Mn2CoB2 in P4/mbm, (301) surface by r²SCAN → workfunction 4.68 eV
Mg8GaSb7F40 in P1 by HSE → calculated band-gap energy (incl. SOC) 5.62 eV
ZnBeTe2 in I-42d by r²SCAN+rVV10 → mass per unit volume 5.43 g cm⁻³, E_hull (compound itself excluded from the hull) 5 meV per atom, atomization energy per atom 3.12 eV/atom
LaGe3 in Cmcm by r²SCAN+rVV10 → formation energy from the elements -0.52 eV/atom